Computed values

Calculations on the reaction Ge-S + H2 → Ge-H + H-S of one molecule with one Ge-S bond in amorphous phase of GeS₂ (site-averaged over 3 representative bonds) with r²SCAN on r²SCAN+rVV10 geometries (remark: the same calculation in r2SCAN+rVV10 missed its lab check on reaction energies; a learned potential made the glass) yield an energy of the product minus that of the free molecule plus the empty glass of 0.47 eV.
Calculations on WSSe (S-W-Se upward) sliding atop WSSe (Se-W-S upward) from AbA BcB to AbA CaC stacking (biaxially strained by -2%, stacking written from the bottom layer up, anion sites capitalized) with rev-vdW-DF2 (remark: the same calculation in r2SCAN+rVV10 missed its lab check; sensitive to the choice of valence shells) yield a width of a shear stacking boundary according to the Frenkel-Kontorova model of 4.35 nm.
With HSE06 at r²SCAN's lattice, we obtain for a vacancy–C defect pair (Va_As–C_As) in cubic GaAs (charge +2, Cs symmetry, local vibrational mode: the 2nd highest of 3) a harmonic frequency calculated in the 64-atom host supercell with one k-point of 590 cm⁻¹.
With DFT-r2SCAN, we obtain for migration of the Sb interstitial in zinc-blende GaP (path: the lowest for long-range travel, charge +1) (remark: a rival form or path lies close; not checked against measurements) an E_m(ΔV/V_0 = -1.5%, hydrostatic strain) of 1.231 eV, an E_m(ΔV/V_0 = +1.5%, hydrostatic strain) of 1.290 eV, an E_m at -2% biaxial (001) in-plane strain, most favourable orientation of 1.407 eV, an E_m at +2% biaxial (001) in-plane strain, most favourable orientation of 1.423 eV, a lowest migration barrier over all orientations with uniaxial stress along [110] giving -1% strain of 1.255 eV and a lowest migration barrier over all orientations with uniaxial stress along [110] giving +1% strain of 1.278 eV.
With r²SCAN+rVV10, we obtain for an individual gallium atom adsorbed on Si(111) whose outermost atoms are each terminated by one fluorine atom (remark: may depend on the cell and k-mesh; an idealized termination) a shortest adatom–F bond length at the global-minimum site of 2.36 Å, a perpendicular height over the clean surface's highest atom, in the most favorable site of 1.27 Å and an adatom spin moment magnitude (Hirshfeld) at the preferred adsorption site of 0.00 Bohr magnetons.
With HISS, we obtain for Ta in an interstitial position in α-Al₂O₃ (R3̄c, no. 167) (μ_tot(q = -1) = 2 μB, μ_tot(q = -2) = 1 μB, q = -1 in a metastable atomic configuration) (remark: one charge is never the lowest (negative U)) a total mass-weighted distortion ΔQ (-1/-2) of 2.07 amu^½ Å and a ΔR_max between charge states -1 and -2 of 0.17 Å.
Calculations on an O atom (bonded to 3 Ga; 2.89 Å from the defect) at an O vacancy holding one H (charge -1; as H on metal; the missing O was bonded to 2 Ga and 1 Zn; nearest metals Ga at 1.6 Å, Ga at 1.6 Å, Zn at 2.3 Å, Ga at 2.9 Å and Ga at 3.1 Å) in amorphous Ga-Zn mixed oxide with a molar Ga-to-Zn ratio of 5:1 with LAK on r²SCAN geometries (remark: such values missed their lab check; a learned potential made the glass; metals trap two of the electrons) yield a NQCC C_Q for ¹⁷O of 5.78 MHz.
With ωB97X-D3(BJ), we obtain for the gas-phase insertion Ni(tmeda)Cl2 + SiF2 → Ni(SiClF2)(tmeda)Cl (tmeda: tetramethylethylenediamine) (remark: spin-contaminated) a Δ‡S at 298 K and 1 bar (singlet PES, referenced to separated reactants) of -189.4 J/(mol K) and a change in zero-point energy on going from the free reactants to the singlet transition state of 4.5 kJ mol⁻¹.
Calculations on HNMe2 adsorbed on GaN(0001), with H on three in four of the top Ga atoms (molecular adsorption, coverage 0.95 nm⁻²) with ωB97M-V//r²SCAN+rVV10 (remark: not checked against measurements; the slab has an unscreened polarization field; a bond of the surface opens) yield an adsorption energy, negative when adsorption is favourable of -1.91 eV.
Calculations on a Ga atom (bonded to 4 O; 2.00 Å from the defect) at an O vacancy (charge +2; the missing O was bonded to 2 Ga and 1 Zn; nearest metals Ga at 2.0 Å, Ga at 2.3 Å, Zn at 2.5 Å, Ga at 3.1 Å and Ga at 3.4 Å) in amorphous Ga-Zn mixed oxide with a molar Ga-to-Zn ratio of 2:1 with DFT-r2SCAN (remark: such values missed their lab check; a learned potential made the glass; includes a lasting rearrangement of the glass) yield a ⁷¹Ga C_Q of 21.3 MHz and a quadrupolar asymmetry parameter η_Q of 0.76.
With DFT-r2SCAN, we obtain for an O atom (bonded to 2 In and 1 Ga; 3.77 Å from the defect) at interstitial H (charge +1; as a hydroxyl; nearest metals In at 2.5 Å, In at 2.5 Å, In at 2.7 Å, Zn at 3.0 Å and In at 3.3 Å) in amorphous phase of In-Ga-Zn-O with 2:1:2 cation stoichiometry (remark: not checked against measurements; a learned potential made the glass; without the cell's charged background, about 0.2 eV higher per unit of positive charge; with the core hole its sign may differ) an initial-state chemical shift of the O 1s binding energy from its mean in the defect-free film of 0.10 eV and an initial-state contribution to the O 1s binding energy shift, referenced to the same atom with no defect present of 0.08 eV.
With HSE06 on r²SCAN geometries, we obtain for an O atom (bonded to 2 In, 1 Ga and 1 Zn; 3.55 Å from the defect) at interstitial H (charge -1; as a hydroxyl; nearest metals In at 2.5 Å, In at 2.6 Å, In at 2.7 Å, In at 2.7 Å and In at 3.0 Å) in amorphous phase of In-Ga-Zn-O with 10:1:1 cation stoichiometry (remark: such values missed their lab check; a learned potential made the glass; it may ionize in a larger cell; metals trap two of the electrons, and in HSE06 such forms are almost never as stable as charge +1; includes a lasting rearrangement of the glass) a NQCC C_Q for ¹⁷O of 2.33 MHz.
Calculations on Mg on Si's site next to vanadium (V, which isn't a vacancy) on Si's site in 4H-SiC (P63mc) (4H polytype, charge +1, Cs symmetry, local vibrational mode: the 4th highest of 4, mostly of atoms other than the defect's Mg, in a phonon gap) with DFT-r2SCAN (remark: its lab check passed, but had no case like this) yield a wave number within the harmonic approximation of 647 cm⁻¹ and a harmonic frequency with ²⁶Mg replacing ²⁴Mg at the defect's Mg site of 647 cm⁻¹.
With r²SCAN+rVV10, we obtain for the band of the O-H stretch of weakly hydrogen-bonded OH bonded to Si (the lower in wavenumber of 2 such; 2 modes per cell) at the reacting site after the step Zn-O-H* + HfCl4 → Zn-O-HfCl3* + HCl (earlier: ZnMe2 binds at O-H and loses Me as CH4, then H2O replaces the grafted group's Me with OH, releasing CH4) on α-cristobalite SiO₂(101) with a single-silanol density of 4.9 nm⁻² (cell covering 1.6 square nanometres) (remark: such values missed their lab check in r2SCAN+rVV10; the product may have lower forms) a lower end of the band's harmonic frequency range of 3695 cm⁻¹, a harmonic wave number of the uppermost mode in the band of 3706 cm⁻¹, an ω_harm for an E-field along the surface normal of 3706 cm⁻¹ and a harmonic vibrational frequency (E ∥ surface) of 3699 cm⁻¹.
With a mean-field microkinetic model on rev-vdW-DF2 (worse than guessing on published processes), we obtain for thermal ALD of Ru on Ru(10-11) from Ru(cymene)(chd), then O2 (doses: 10 Pa for 2 s then 100 Pa for 10 s, with 5 s purges, chd: 1,3-cyclohexadiene, cymene: p-cymene) (remark: this model missed its lab check; the model has no sink for the precursor's carbon, so any that stays limits growth; no sign that the precursor is stable; saturation is unsure, as dense layers rebuild the surface; rests on which adsorbates are assumed to crowd each other; the precursor may go on decomposing, so the real window may end far lower; the film may be impure) an ALD window upper limit (scan range 50–400 °C) of 400 °C.
Calculations on an O atom (neighbours Ga at 1.90 Å (which has 5 O), In at 2.13 Å (5 O), In at 2.14 Å (6 O), In at 2.38 Å (7 O)) in amorphous In-Ga mixed oxide with a molar In-to-Ga ratio of 1:1 (defect-free quenched configuration #8, spectral broadening 1 eV, measured ZnO peak used as the energy calibration standard) with r²SCAN with half a core hole (remark: not checked against measurements; a learned potential made the glass) yield a X-ray absorption cross-section σ at O K-edge peak 1 of 2 of 1.15 Mb and an absolute height of the 2nd of 2 peaks in the oxygen K-edge absorption spectrum of 1.03 Mb.
Calculations on decohesion at a (100) layer of interstitial nitrogen atoms in Mo (Im3̄m, no. 229) (Γ_N = 2.52 nm⁻² (1 per 4 primitive 2D cells), cell charge q = 0, cleavage between atomic planes spaced by 1.58 Å, pre-cleavage state with N in the host) with DFT-r2SCAN (remark: r2SCAN probably overstates the clean faces' magnetism) yield a N Bader charge of -1.53 e, a d_min(N-Mo) of 1.952 Å and an out-of-plane expansion at the sheet of 0.23 Å.
Calculations on an ordered monolayer of the thiol C4H10S (R-SH → RS* + H*, R = butyl, H* on a surface anion) on bare hexagonal La₂O₃(0001) (Γ = 3.74 molecules nm⁻², 2/cell) with rev-vdW-DF2 (remark: this kind of calculation missed its lab check; such changes were mostly too negative; includes a rearrangement of the surface) yield a work function change upon coating (vacuum level shift, no band bending) of -0.44 eV.
With LC-ωPBE-D3(BJ)/SMD//B3LYP-D4, we obtain for the aqueous cleavage of the Si-N bond of SiF3-N(SiH3)2 (a cluster model of silicon nitride) by F⁻ (no further explicit waters, etchant at 1 mol/L, associative path) (remark: this method missed its lab check; no saddle was found, so a constrained structure stands in for it; in ωB97M-V/SMD it lies below a neighboring minimum, so is no barrier from that side; with so few waters the separated reactants lie too high, so the etchant seems too reactive) a Gibbs energy at 25 °C of the second transition state, where the silicon–nitrogen bond breaks, referenced to infinitely separated reactants of 67.9 kJ mol⁻¹.
With ωB97M-V//r²SCAN+rVV10, we obtain for the ligand transfer F* + SiHCl(CH3)2 → Cl* + SiHF(CH3)2, which hands Cl to a top Hf atom (originally bonded to 6 F) on HfF₄(100) facet (simulation cell with a 1.52 nm² cross-section parallel to the surface) (remark: not checked against measurements) a relative energy of the most stable bound configuration found, referenced to the separated reactants of -1.43 eV and a ΔE_r from the lowest-energy bound state found to the separated products of 1.27 eV.
Calculations on an O atom (of a hydroxyl; neighbours Ga at 1.92 Å (which has 4 O), Zn at 2.01 Å (4 O), Zn at 2.28 Å (5 O); H at 1.025 Å; 1.02 Å from the defect) at interstitial H (charge +1; as a hydroxyl; nearest metals Ga at 2.2 Å, Ga at 2.4 Å, Zn at 2.5 Å, Zn at 2.7 Å and Zn at 2.9 Å) in amorphous Ga-Zn mixed oxide with a molar Ga-to-Zn ratio of 1:2 with LAK on r²SCAN geometries (remark: such values missed their lab check; a learned potential made the glass) yield a NQCC C_Q for ¹⁷O of 4.44 MHz and a quadrupolar asymmetry parameter η_Q of 0.75.
With r²SCAN+rVV10, we obtain for the reaction Sn-O + HCl → Sn-Cl + H-O of one molecule with one Sn-O bond in amorphous phase of SnO₂ (in the absence of the molecule, at one typical unreacted 2.05 Å bond, where the Sn to be attacked has 6 O ligands and the leaving O binds 3 Sn at 102° and 130° to that bond) (remark: a learned potential made the glass) a Bader charge on Sn at the site of attack of 2.55 e and a Bader charge on the leaving O atom of -1.29 e.
With TASK, we obtain for gallium vacancy near the heterointerface of pseudomorphic In₀.₅Ga₀.₅As grown on InP(001) (In₀.₅Ga₀.₅As side of interface 1, depth 5.2 Å, 4 As first neighbours) (remark: one site in one model; the defect moves or rebonds away from this site; not converged with the cell's size; a broken-symmetry spin state; the same calculation in HSE06 missed its lab check) a U_eff (q = 0) of -0.66 eV.
Calculations on the ligand transfer F* + SiCl4 → Cl* + SiFCl3, which hands Cl to a top Al atom (originally bonded to 5 F; already with 1 Cl in place of as many F) on alpha-AlF₃ (011̄2), 5-fold coordinated site (simulation cell with a 1.92 nm² cross-section parallel to the surface) with r²SCAN+rVV10 (remark: other bonds change too; the ligand ends on another atom) yield a r(Cl-Al) in the product, atoms meant to bond of 3.67 Å.